Calculated properties

Within r2SCAN+rVV10, In8GaBi6 (#148) is found to have a quadrupole coupling size (Bi) of 83.8 MHz and a highest NQR line (Bi) of 13.2 MHz.
Sc3Zr4TaN8 (#166) was studied in r2SCAN meta-GGA, where its quadrupole coupling size (Ta) equals 209 MHz and its highest NQR line (Ta) equals 44.7 MHz.
Within r2SCAN meta-GGA, ScHfCu2Al4 (#38) is found to have a quadrupole coupling size (Hf) of 688 MHz and a highest NQR line (Hf) of 141 MHz.
Within r2SCAN meta-GGA, LaIn (#63) is found to have a quadrupole coupling size (In) of 139 MHz and a highest NQR line (In) of 21.9 MHz.
Within r2SCAN meta-GGA, La2ScIn (#11) is found to have a quadrupole coupling size (In) of 86.6 MHz and a highest NQR line (In) of 14.1 MHz.
Sc8Ni2Al (C2/m) was studied in r2SCAN meta-GGA, where its quadrupole coupling size (Al) equals 9.21 MHz and its highest NQR line (Al) equals 2.50 MHz.
Within r2SCAN+U, RbMn(SO4)2 (#12) is found to have a quadrupole coupling size (Mn) of 44.9 MHz, a highest NQR line (Mn) of 13.4 MHz, a field gradient Vzz (S) of -3.32 ×10²¹ V/m², a field gradient's asymmetry (S) of 0.53, a quadrupole coupling size (S) of 5.56 MHz and a highest NQR line (S) of 2.91 MHz.
LiBaHgF6 (#149) was studied in r2SCAN meta-GGA, where its quadrupole coupling size (Ba) equals 31.2 MHz, its highest NQR line (Ba) equals 15.6 MHz, its field gradient Vzz (F) equals 12.2 ×10²¹ V/m² and its field gradient's asymmetry (F) equals 0.14.
Within r2SCAN meta-GGA, W3MoAl (C2/m) is found to have a quadrupole coupling size (Al) of 2.56 MHz and a highest NQR line (Al) of 0.762 MHz.
ZrNi6Al (#123) was studied in r2SCAN meta-GGA, where its quadrupole coupling size (Al) equals 0.921 MHz and its highest NQR line (Al) equals 0.276 MHz.
Within r2SCAN meta-GGA, Ti2InGa (#123) is found to have a quadrupole coupling size (In) of 272 MHz, a highest NQR line (In) of 45.3 MHz, a field gradient Vzz (Ga) of -7.50 ×10²¹ V/m², a field gradient's asymmetry (Ga) of 0.00, a quadrupole coupling size (Ga) of 31.0 MHz and a highest NQR line (Ga) of 15.5 MHz.
KLaPuCl6 (#163) was studied in r2SCAN+U, where its quadrupole coupling size (La) equals 19.1 MHz, its highest NQR line (La) equals 4.08 MHz, its field gradient Vzz (Cl) equals -2.91 ×10²¹ V/m², its field gradient's asymmetry (Cl) equals 0.07, its quadrupole coupling size (Cl) equals 5.75 MHz and its highest NQR line (Cl) equals 2.88 MHz.